Ta3Ru2Pt (Pmma) by r2SCAN → lightness (L*) 79, CIELAB a* 1, CIELAB b* (+ yellow, − blue) 2, chroma C* 2
CaIrZnIn (Cmc2_1) by r2SCAN → lightness (L*) 81, CIELAB a* -1, CIELAB b* (+ yellow, − blue) 6, chroma C* 6
La3CoBi (Pm-3m) by r2SCAN+rVV10 → lightness (L*) 72, CIELAB a* -1, CIELAB b* (+ yellow, − blue) -2, chroma C* 2
Ni4AlGe (Pmc2_1) by r2SCAN → lightness (L*) 79, CIELAB a* 2, CIELAB b* (+ yellow, − blue) 9, chroma C* 9